G0W0@r2SCAN (with r2SCAN's spin-orbit coupling added) predicts that HgAs<sub>2</sub>O<sub>6</sub> (P-31m) has a computed minimum direct band gap (G0W0+SOC) of 3.85 eV and a computed difference between the direct and fundamental band gaps (G0W0+SOC) of 0.79 eV.
G0W0@r2SCAN (with r2SCAN's spin-orbit coupling added) predicts that NaSrSb (P-62m) has a computed minimum direct band gap (G0W0+SOC) of 1.84 eV and a computed difference between the direct and fundamental band gaps (G0W0+SOC) of 0.00 eV.